Simulation summary

According to r2SCAN+rVV10, CrBrCl [Cm] has an exfoliation energy of 12.7 meV/Å² and an exfoliation energy without the dispersion term of 2.1 meV/Å².
According to PBE, GaZn2Ir [F-43m] has an energy of formation of -0.09 eV/atom.